Simulation summary

We ran HSE06 hybrid DFT on a Pb dopant on an In site in indium monoantimonide-I (with the pure elements as reservoirs) (remark: an unsure finite-size correction; not checked against measurements) and found that its midgap formation energy is 0.79 eV, its equilibrium charge state for a mid-gap Fermi level is 1 e and its formation energy at the VBM for charge state +1 is 0.61 eV. We ran rev-vdW-DF2 with HSE06 band edges on a Sb dopant on a Si site in zircon-type ZrSiO₄ (with the pure elements as reservoirs) (remark: not converged with the cell's size; not checked against measurements) and found that its midgap formation energy is 7.49 eV and its equilibrium charge state for a mid-gap Fermi level is 1 e. When a Cl dopant on a Se site in cubic Zn₇MgSe₈ (space group F-43m) (an ordered alloy, on the 16e site with 3 Zn + 1 Mg neighbours at a mean 2.47 Å, with the pure elements as reservoirs) is calculated with r2SCAN with HSE06 band edges (remark: not checked against measurements), the midgap formation energy is -0.36 eV and the equilibrium charge state for a mid-gap Fermi level is 1 e. We ran r2SCAN with HSE06 band edges on an Au interstitial defect in rhombohedral lanthanum aluminum oxide (with the pure elements as reservoirs) (remark: a lower state may be missing; not checked against measurements) and found that its midgap formation energy is 9.41 eV and its equilibrium charge state for a mid-gap Fermi level is 1 e. When a Re dopant on an Y site in monoclinic Al₃YN₄ (space group Cm) (an ordered alloy, with the pure elements as reservoirs) is calculated with r2SCAN with HSE06 band edges (remark: not checked against measurements), the midgap formation energy is 3.42 eV and the equilibrium charge state for a mid-gap Fermi level is 2 e. We ran r2SCAN+rVV10 with HSE06 band edges on an As dopant on a Mg site in tetragonal ZnMgSe₂ (space group P-4m2) (an ordered alloy, with the pure elements as reservoirs) (remark: not checked against measurements) and found that its midgap formation energy is 4.01 eV and its equilibrium charge state for a mid-gap Fermi level is 1 e. We ran r2SCAN+rVV10 with HSE06 band edges on a Pt dopant on a Ga site in zinc blende gallium(III) antimonide (with the pure elements as reservoirs) (remark: an unsure finite-size correction; not checked against measurements) and found that its midgap formation energy is 1.06 eV and its equilibrium charge state for a mid-gap Fermi level is -1 e. When a Ni dopant on an Al site in cubic Al₃GaP₄ (space group P-43m) (an ordered alloy, with the pure elements as reservoirs) is calculated with rev-vdW-DF2 with HSE06 band edges (remark: not checked against measurements), the midgap formation energy is 2.43 eV and the equilibrium charge state for a mid-gap Fermi level is -1 e. When an Ar interstitial defect in bixbyite scandium(III) oxide (with the pure elements as reservoirs) is calculated with HSE06 hybrid DFT (remark: a lower state may be missing; not checked against measurements), the midgap formation energy is 5.90 eV, the equilibrium charge state for a mid-gap Fermi level is 0.00 e, the formation energy at the VBM for charge state 0 is 5.90 eV, the formation energy at the VBM for charge state -1 is 11.14 eV and the formation energy at the VBM for charge state -2 is 16.68 eV. We ran HSE06 hybrid DFT on Sr on Li's site in ferroelectric LiNbO3 (space group R3c) (with the pure elements as reservoirs) (remark: not checked against measurements) and found that its midgap formation energy is -1.60 eV, its equilibrium charge state for a mid-gap Fermi level is 1 e, its formation energy at the VBM for charge state +1 is -4.17 eV and its formation energy at the VBM for charge state 0 is 0.40 eV. We ran r2SCAN with HSE06 band edges on a Sc dopant on a B site in cubic boron monoarsenide (with the pure elements as reservoirs) (remark: not converged with the cell's size; not checked against measurements) and found that its midgap formation energy is 2.57 eV and its equilibrium charge state for a mid-gap Fermi level is 0.00 e. When a Mn interstitial defect in luzonite AlGa₃As₄ (an ordered alloy, with the pure elements as reservoirs) is calculated with HSE06 hybrid DFT (remark: a lower state may be missing; a hybrid suits this metal reservoir poorly; not checked against measurements), the midgap formation energy is 1.10 eV, the equilibrium charge state for a mid-gap Fermi level is 2 e, the formation energy at the VBM for charge state +2 is -0.57 eV and the formation energy at the VBM for charge state +1 is 0.68 eV. We ran rev-vdW-DF2 with HSE06 band edges on an Au dopant on an Al site in cubic Al₄Sb₃As (space group P-43m) (an ordered alloy, with the pure elements as reservoirs) (remark: not checked against measurements) and found that its midgap formation energy is 1.80 eV and its equilibrium charge state for a mid-gap Fermi level is -1 e. When a Hf dopant on a Zn site in zinc blende ZnS (space group F-43m) (with the pure elements as reservoirs) is calculated with HSE06 hybrid DFT (remark: a hybrid suits this metal reservoir poorly; not checked against measurements), the midgap formation energy is 0.14 eV, the equilibrium charge state for a mid-gap Fermi level is 2 e, the formation energy at the VBM for charge state +2 is -3.23 eV, the formation energy at the VBM for charge state +1 is -1.09 eV and the formation energy at the VBM for charge state 0 is 2.00 eV. We ran rev-vdW-DF2 with HSE06 band edges on Ga on Mg's site in MgZn3Se4 (space group P-43m) (an ordered alloy, with the pure elements as reservoirs) (remark: not checked against measurements) and found that its midgap formation energy is 1.23 eV and its equilibrium charge state for a mid-gap Fermi level is 1 e. When Si on Al's site in InAl3As4 (space group P-43m) (an ordered alloy, with the pure elements as reservoirs) is calculated with HSE06 hybrid DFT (remark: not checked against measurements), the midgap formation energy is 1.47 eV, the equilibrium charge state for a mid-gap Fermi level is 1 e, the formation energy at the VBM for charge state +1 is 0.39 eV and the formation energy at the VBM for charge state -1 is 4.44 eV. When a Cd dopant on a Zr site in orthorhombic lead zirconium oxide (space group Pbam) (with the pure elements as reservoirs) is calculated with HSE06 hybrid DFT (remark: a hybrid suits this metal reservoir poorly; not checked against measurements), the midgap formation energy is 7.43 eV, the equilibrium charge state for a mid-gap Fermi level is -2 e, the formation energy at the VBM for charge state 0 is 10.03 eV and the formation energy at the VBM for charge state -2 is 11.35 eV. We ran HSE06 hybrid DFT on a N interstitial defect in rock salt lead monoselenide (space group Fm-3m) (with the pure elements as reservoirs) (remark: a lower state may be missing; not checked against measurements) and found that its midgap formation energy is 3.16 eV, its equilibrium charge state for a mid-gap Fermi level is -1 e, its formation energy at the VBM for charge state 0 is 3.52 eV and its formation energy at the VBM for charge state -1 is 3.52 eV. When a Be dopant on an Al site in cubic AlGa₇As₈ (space group F-43m) (an ordered alloy, with the pure elements as reservoirs) is calculated with r2SCAN with HSE06 band edges (remark: not checked against measurements), the midgap formation energy is 0.62 eV and the equilibrium charge state for a mid-gap Fermi level is -1 e. We ran r2SCAN with HSE06 band edges on C on Al's site in InAlP2 (space group P-4m2) (with the pure elements as reservoirs) (remark: not checked against measurements) and found that its midgap formation energy is 5.58 eV and its equilibrium charge state for a mid-gap Fermi level is 1 e. We ran HSE06 hybrid DFT on a Pb dopant on a C site in orthorhombic silicon carbodiimide nitride (space group Aea2) (with the pure elements as reservoirs) (remark: not checked against measurements) and found that its midgap formation energy is 5.37 eV, its equilibrium charge state for a mid-gap Fermi level is -1 e, its formation energy at the VBM for charge state +1 is 4.52 eV, its formation energy at the VBM for charge state 0 is 5.63 eV, its formation energy at the VBM for charge state -1 is 8.27 eV and its formation energy at the VBM for charge state -2 is 11.49 eV. We ran HSE06 hybrid DFT on Pb on Ba's site in rhombohedral BaTiO3 (space group R3m) (with the pure elements as reservoirs) (remark: not checked against measurements) and found that its midgap formation energy is 4.43 eV, its equilibrium charge state for a mid-gap Fermi level is 0.00 e, its formation energy at the VBM for charge state +2 is 3.18 eV and its formation energy at the VBM for charge state 0 is 4.43 eV. When a Cd dopant on a Ga site in alpha-gallia (with the pure elements as reservoirs) is calculated with r2SCAN with HSE06 band edges (remark: not checked against measurements), the midgap formation energy is 3.65 eV and the equilibrium charge state for a mid-gap Fermi level is -1 e. We ran rev-vdW-DF2 with HSE06 band edges on Gd on Zn's site in Zn4SeS3 (space group P-43m) (an ordered alloy, with the pure elements as reservoirs) (remark: the guest's 4f shell is frozen; not checked against measurements) and found that its midgap formation energy is -1.43 eV and its equilibrium charge state for a mid-gap Fermi level is 1 e.